- clean NiAl(110), surface Ni atom (bonded to 6 Al and 3 Ni, and to O of the adsorbate; 0.2 Å below the adsorbate-free surface's top heavy atom) beside intact adsorbed SO2, surface coverage 1.08 nm⁻²: PBEsol ΔSCF on r2SCAN+rVV10 geometries (remark: its lab check passed, but had no case like this) Ni 2p3/2 core-level binding energy (CLBE, Fermi-level reference, aligned to one measured peak) 852.29 eV, XPS chemical shift of Ni 2p3/2 from the substrate component -0.58 eV